First-principles data

Nb (Im-3m), Sb on Nb's site by PBEsol on r2SCAN geometries (remark: not checked against measurements) → heat of solution of Sb from bulk antimony -1.04 eV
MoSi2 (I4/mmm), S trapped at a vacancy of Si, S next to 5 Mo and 9 Si, including the vacancy's formation, S taken from H2S with release of H2, removed Si referred to the pure element by r²SCAN (remark: not checked against measurements; vacancy energies converge slowly with the cell's size in this crystal) → energy of solution ΔE$_{sol}$ (ZPE not included) 1.83 eV, ZPE-corrected solution energy 1.75 eV
nickel silicide (Ni$_{3}$Si) (Pm$\bar{3}$m, #221), Mo incorporated on the Ni sublattice by optB86b-vdW on r2SCAN geometries (remark: not checked against measurements) → solution energy of Mo relative to bulk Mo and bulk Ni 1.60 eV
rhodium silicide (RhSi) (Pnma, #62), Ca incorporated on the Si sublattice, element-rich limits at μ$_{i}$ = μ$_{i}$(pure element) or where a vacancy formation energy reaches zero, other compounds neglected by PBEsol on r2SCAN geometries (remark: not checked against measurements) → solution energy of Ca under Rh-rich conditions, relative to bulk Ca 1.09 eV, solution energy of Ca under Si-rich conditions, relative to bulk Ca 2.86 eV
nickel silicide (Ni$_{2}$Si) (Pnma, #62), Mo incorporated on the Ni sublattice, most stable of the symmetry-inequivalent sites by optB86b-vdW on r2SCAN geometries (remark: not checked against measurements) → solution energy of Mo relative to bulk Mo and bulk Ni 0.93 eV
tungsten carbide (WC) (P$\bar{6}$m2, #187), Br bound to the C vacancy, Br coordinated by 6 W and 8 C, vacancy formation energy included, Br referenced to Br$_{2}$ gas and removed C to elemental C by PBEsol on rescaled r2SCAN geometries (remark: not checked against measurements) → energy of solution ΔE$_{sol}$ (ZPE not included) 5.43 eV, ΔE$_{sol}$ (with r2SCAN ZPE correction) 5.48 eV
Nb-Al compound NbAl$_{3}$ (I4/mmm, #139), Ca incorporated on the Nb sublattice, element-rich limits at μ$_{i}$ = μ$_{i}$(pure element) or where a vacancy formation energy reaches zero, other compounds neglected by r²SCAN (remark: not checked against measurements) → solution energy of Ca under Nb-rich conditions, relative to bulk Ca 2.82 eV, solution energy of Ca under Al-rich conditions, relative to bulk Ca 0.90 eV
Fe (Im$\bar{3}$m, #229), one boron atom captured by a single vacancy, spin-polarized (FM), CN(B–Fe) = 14, incl. vacancy formation energy, B reference: α-rhombohedral B by PBEsol on rescaled RPBE geometries (remark: not checked against measurements) → energy of solution ΔE$_{sol}$ (ZPE not included) 0.62 eV
an extra Ni atom in silicon-rich hydrogenated amorphous silicon nitride (SiN:H) with 13% H, charge +2, Fermi level at mid-gap, mean over cells' lowest sites by r2SCAN+rVV10 on r2SCAN geometries (remark: not checked against measurements; the glass is a bond-switching model; the glass settled further in some cells) → insertion energy relative to bulk Ni 3.06 eV, E$_{sol}$ vs. isolated Ni atom -1.79 eV
vanadium aluminum carbide (V$_{2}$AlC) (P6$_{3}$/mmc, #194), interstitial Mn by optB86b-vdW on r2SCAN geometries (remark: not checked against measurements) → heat of solution of Mn from bulk manganese 3.22 eV
an extra Y atom in amorphous AlN, charge +1, Fermi level at mid-gap, mean over cells' lowest sites by HSE06 on r2SCAN geometries (remark: not checked against measurements; a learned potential made the glass) → E$_{sol}$ vs. isolated Y atom -4.70 eV
TaB2 (P6/mmm), interstitial Mo by RPBE on r2SCAN geometries (remark: not checked against measurements; it pushes an atom of B off its site) → heat of solution of Mo from bulk molybdenum 8.88 eV